First-principles data

Nb7W (space group Im-3m)
functional: PBEsol
remark: doubtful
enthalpy of mixing ΔH_mix with respect to pure Im-3m niobium and Im-3m tungsten: -5.876 meV atom⁻¹